Calculated properties

r2SCAN on HSE06 geometries gives a hydrogen–nitrogen defect pair (H(i)–N(B)) in hexagonal BN (at the measured lattice, charge 0, spin 1/2, about Cs symmetry, nucleus: B with 3 N at 1.43 to 1.44 Å, 2.44 Å from the atom with the most spin, mean of 2 alike) (remark: in a test radical the isotropic part was over 25% off the all-electron value) a ¹¹B Fermi contact term A_iso of 13.8 MHz and a b(¹¹B) (A∥ = a + 2b) of 2.87 MHz.